According to r2SCAN+D4, rhombohedral chromium tribromide (remark: the highest of several in any direction; with HSE06's ε∞) has a wavenumber of the LO mode at the zone centre of 313 cm-1.